Computed values

We ran HSE06 hybrid DFT on S on Ge's site next to interstitial O in diamond-cubic Ge (Fd-3m) (at the measured lattice, charge +1, Cs symmetry) (remark: the cell may be too small) and found that its average distance between the defect O and its 2 neighbouring Ge atoms in a supercell of 64 lattice sites sampled at a single k-point is 1.757 Å and its average distance between the defect S and its 2 neighbouring Ge atoms in a supercell of 64 lattice sites sampled at a single k-point is 2.390 Å.